DFT results

## AlBi2GaO8 (Immm, orthorhombic)
vdW-DF3-opt2 results
Debye temperature from elastic constants: 463.6 K

## O4Sc2Zn spinel, indium substitutional on zinc (InZn), 1 in 4
DFT-PBEsol results
remark: doubtful
net μ_spin per cell: 0.120 μ_B
highest spin moment of any atom: 0.018 μ_B

## (100) CuPd2Zr surface (I4/mmm, tetragonal), 3.9 Å film
DFT (r2SCAN) results
specific surface energy: 2.0 J m⁻²

## (10-10) AlTi2 surface (P63/mmc, hexagonal), 15.6 Å film
HSE12s results
workfunction: 4.0 eV

## MgNbTi2 (P4/mmm, tetragonal), zirconium substitutional on titanium (ZrTi), 1 in 16
r²SCAN+SOC results
density of states N(E) averaged over approximately EF ± 0.4 eV: 1.231 states/eV per atom

## (100) Cu2MnS4Si surface (I-42m, tetragonal), 13.2 Å film
DFT-PBEsol results
mean nearest-neighbor separation: 2.176 Å
film thickness (nucleus to nucleus): 13.39 Å
separation of the closest pair of atoms: 2.063 Å

## (11-20) BaGaIrSr surface (R3m, rhombohedral), 6.5 Å film
hybrid DFT (HSE06) results
remark: doubtful: it includes the strain energy of another functional's geometry
specific surface energy: 0.6 J m⁻²

## CuSn2Sr, (001) slab, about 9 Å thick, with Pb for the outermost Sn
HSE12s results
calculated energy band gap: 0.0 eV

## (110) CaGaScZn surface (F-43m, cubic), 9.7 Å film
hybrid DFT (HSE06) results
density of states N(E) averaged over approximately EF ± 0.2 eV: 0.470 states/eV per atom

## Mo3Pd13 (Amm2, orthorhombic)
rVV10 results
density of states N(E) averaged over approximately EF ± 0.4 eV: 0.932 states/eV per atom

## Cs4SSe (R-3m, rhombohedral), neutral vacancy on the sulfur sublattice (VS), 24-atom cell
HISS results
remark: doubtful
calculated occupied-unoccupied gap: 0.856 eV

## W3S4Te2 (Cm), sheet, 1 layer
HSE06+D3(BJ) results
remark: doubtful: it includes the strain energy of another functional's geometry
heat of formation: -0.5 eV per atom

## (11-20) B2GaP2Sb surface (P3m1, trigonal), 5.4 Å film
DFT-PBEsol results
specific surface energy: 0.9 J m⁻²

## CoF6Rh (R-3, rhombohedral)
DFT (r2SCAN) results
atomic volume: 12 A^3/atom

## MgSc4Se8Y (R3m, rhombohedral)
hybrid DFT (HSE06) results
density of states N(E) averaged over approximately EF ± 0.4 eV: 0.413 states/eV per atom

## AgBiNi5Pd (Amm2, orthorhombic)
DFT (r2SCAN) results
bulk modulus K: 154 GPa

## (100) AgS2Sb surface (P4mm, tetragonal), 5.5 Å film
rMS-RPBEl results
remark: doubtful
VBM depth below vacuum: 5.3 eV

## TeAsCl (P63mc)
rVV10 results
bulk modulus K: 34 GPa

## rock-salt NY (Fm-3m, cubic), rhenium substitutional on yttrium (ReY), 1 in 16
DFT-PBEsol results
net μ_spin per cell: 2 μ_B
highest spin moment of any atom: 1.003 μ_B

## (100) AlAs2In2N surface (I-4m2, tetragonal), 4.0 Å film
optPBE-vdW results
VBM depth below vacuum: 4.9 eV

## Hf2Zn3, (001) slab, about 8 Å thick, with Hg for the outermost Zn
hybrid DFT (HSE06) results
calculated energy band gap: 0.0 eV

## Hf3S5Se5Sn2 (P3m1, trigonal), neutral sulfur-on-tin antisite (SSn) (site 2 of 2), 45-atom cell, from the pure elements
rVV10 results
defect formation energy: 2.0 eV

## Lu5Rh3 (P63/mcm, hexagonal), neutral rhodium-on-lutetium antisite (RhLu) (8-fold site), 32-atom cell
DFT (r2SCAN) results
density of states N(E) averaged over approximately EF ± 0.4 eV: 0.563 states/eV per atom

## BiCa2Mg2P2SbSr2 (Cm, monoclinic)
DFT (r2SCAN) results
heat of formation: -1.1 eV per atom